YTiO3 (R-3c)
functional: DFT (PBE)
formation energy: -3.13 eV/atom

TaNb3O8 (Pmmm), +1% biaxial strain in the (001) plane
functional: r2SCAN meta-GGA
V/N: 12.0 Å3/atom